Simulation summary

a LaYAgZn(110) slab [#216] (7.7 Å thick layer) was studied in HSEsol (remark: doubtful: it includes the strain energy of another functional's geometry), where its γ_surf equals 1.0 J/m².

YScN2 [I41/amd] was studied in GGA-PBEsol, where its volume equals 13 Å^3/atom.

a Rb2AuCuTe2(100) slab [#12] (8.0 Å thick layer) was studied in HSE, where its electron affinity χ equals 1.8 eV.

Within HSE, C on the B site (C_B) in BaAg2BSe4 [#121] (1 of 4 replaced) is found to have an energy of substitution of 2.2 eV.

Hf on the Sb site (Hf_Sb) in In3SbS6 [#11] (1 of 4 replaced) was studied in HSE, where its theoretical largest Eg near the Fermi energy equals 1.377 eV and its theoretical highest occupied to lowest unoccupied eigenvalue gap equals 0.000 eV.

IrNiCuAlGa2 [#107] was studied in SevenNet-0 (machine-learned potential) (remark: doubtful: it relaxed to a cell whose proportions differ from the given one's by over 8%), where its formation energy per atom equals -0.4 eV atom⁻¹.

an ordered Mg0.25Zn0.75S0.25Se0.75(11-20) slab [#156] (9.9 Å thick layer) was studied in HSE, where its γ_surf equals 0.3 J/m².

Within r2SCAN+SOC, a neutral Zr antisite on the W site (Zr_W) (site 2 of 2) in Zr3W3N4 [#5] (simulation box of 30 atoms) is found to have a density of states N(E) averaged over approximately EF ± 0.4 eV of 0.374 states/eV per atom.